DFT (r2SCAN) run on WSi2 (C11b) (211) twin boundary with Al on Si sites, solute at the Si site with the most free volume, 1 atom per 0.85 nm² (remark: not checked against measurements) finished: energy change on moving the solute from a substitutional site in bulk WSi2 to the segregation site = -0.57 eV